Simulation summary

| Crystal | Case | Theory | Remark | ¹⁷O QCC (C_Q) [MHz] |
|---|---|---|---|---|
| amorphous-phase InGaZnO$_4$ | O atom (bonded to 1 In, 1 Ga and 2 Zn; 3.80 Å from the defect) at interstitial H (charge +1; as a hydroxyl; nearest metals Zn at 2.3 Å, In at 2.5 Å, Zn at 2.6 Å, Ga at 2.6 Å and Zn at 2.8 Å) | LAK on r²SCAN geometries | such values missed their lab check; a learned potential made the glass | 1.36 |